First-principles data

crystal, functional, surface energy (E_surf) [J m⁻²], distance in μ from phase coexistence [eV], seg. energy [eV]
Ge-doped Si(001) with +2% applied strain in Br ambient (Δμ_Br = −0.31 eV), r²SCAN, 0.616, 0.77, -0.0454